First-principles data

LDA gives the (100) surface of Sr2TiSnO6 (I4/m) (11.1 Å film) an ionization potential (IP) of 6.61 eV.

WC gives a (100)-oriented surface of MgHg2Te3 (I-4m2, #119) (9.2 Å slab) an ionization potential (IP) of 5.19 eV.